Calculated properties

compound  symmetry  functional  calculated band gap [eV]
Sr2ICl3  Pn-3m  HSE06 hybrid DFT  5.59
ordered K0.25Na0.75H  Pm-3m, No. 221  HSE06+D3  4.01